Simulation summary

Ta48Ge15Sb in P1 was studied in PBEsol, where its K_0 equals 213 GPa.
Within r2SCAN, AlCu5NiKAs2 in R3m is found to have a shear modulus of 30 GPa and a tensile modulus of 79 GPa.
CuSiO3 in C2/m was studied in r²SCAN+U+rVV10, where its net magnetic moment μ equals 0.05 μB/atom.
Ti2VN3 in Immm was studied in r2SCAN, where its K_0 equals 280 GPa.
Within DD-r²SCANH with spin-orbit coupling, 2H-molybdenum ditelluride in P6_3/mmc is found to have a bandgap difference (lowest direct − fundamental, DD-r2SCANH) of 0.11 eV.
Within PBEsol, VHfSi in Pnma is found to have a shear modulus of 101 GPa and a tensile modulus of 255 GPa.
Within r2SCAN, CuHo8Li7O16 in Pm (remark: 4f moments left out) is found to have a net magnetic moment μ of 0.00 μB/atom.
Sc5Te4Se4 in P-1 was studied in r2SCAN, where its density equals 4.83 g/cm^3, its energy relative to competing phases equals 88 meV atom⁻¹, its cohesive energy (E_coh) equals 4.59 eV atom⁻¹ and its D(E_F) equals 0.11 per eV per atom.
Ba2SnS4 in P21/c was studied in HSE06, where its calculated smallest direct band-gap energy E_g,dir equals 3.02 eV.
Within r2SCAN, Mo2WRuIn17O36 in P1 is found to have an enthalpy of formation of -1.84 eV atom⁻¹.
Within r²SCAN+U, AuCu7GdLa23O48 in Cm is found to have a density of 6.64 g/cm^3 and an energy relative to competing phases of 13 meV atom⁻¹.
Within r2SCAN, TcNb15C16 in Im-3m is found to have a D(E_F) of 0.32 per eV per atom.